- rhombohedral NiAg2Mn2O6 (R3), pressure: 6 GPa: r2SCAN average volume per atom 11 Å³/atom
- monoclinic SrLi2Y3S6 (C2/m): r2SCAN average volume per atom 22 Å³/atom
- orthorhombic Pt5Zn3 (Pbam): BEEF-vdW average volume per atom 15 Å³/atom
- Pb2Hg2STe3 (P3m1): TM average volume per atom 36 Å³/atom
- cubic Nb6PdGa (Pm-3): PBEsol average volume per atom 17 Å³/atom
- tetragonal Pd6BiTe2 (I4mm): r2SCAN+rVV10+SOC average volume per atom 19 Å³/atom
- trigonal Ga2AlAs2P (P3m1): PBEsol average volume per atom 22 Å³/atom
- tetragonal V2Ir3Hg (P4/mmm): PBEsol average volume per atom 15 Å³/atom